Simulation summary

Crystal	System	Functional	Remark	Result
amorphous InGaZnO4 (cooled at 3 K/ps)	O atom (bonded to 2 In, 1 Ga and 1 Zn at 1.99 to 2.34 Å), defect-free, quenched sample 4	LAK on r2SCAN geometries	such values missed their lab check; a learned potential made the glass	¹⁷O C_Q 4.71 MHz
surface reaction Al(N(CH3)2)2Cl(ads) → Al(N(CH3)2)2(ads) + Cl(ads) on IrAl(110) with mixed Al/Ir termination	-	RPBE//rev-vdW-DF2	this method puts whole depositions too far uphill	surface reaction energy ΔE, each adsorbate in its own cell 0.26 eV
hydroxylated monoclinic HfO2(-111), with 2.3 terminal OH and 2.3 bridging OH per nm²	Br atom (bonded to Hf, and to Hf of the surface; one of 3 alike) of intact adsorbed HfBr4, coverage 0.76 per nm²	r2SCAN ΔSCF on r2SCAN+rVV10 geometries	not checked against measurements; at best metastable, as a reacted form is lower; a bond of the surface opens	E_B(Br 3d5/2) − E_B(Br 3d5/2, Br bonded to Hf in HfBr4 gas) -2.25 eV; initial-state contribution to the Br 3d5/2 core-level shift relative to Br bonded to Hf in gas-phase HfBr4 -0.95 eV; core-hole screening part of the Br 3d5/2 CLS relative to Br bonded to Hf in an isolated HfBr4 molecule -1.30 eV
Si	complex formed by a B substitutional and C at an interstitial site (B_Si–C_i), charge 0, spin 1/2, about C2v symmetry, nucleus: Si with 4 Si at 2.34 to 2.36 Å, 4.55 Å from the atom with the most spin, mean of 4 alike	r2SCAN on HSE06 geometries	-	Voronoi spin population of the atom 0.011 electrons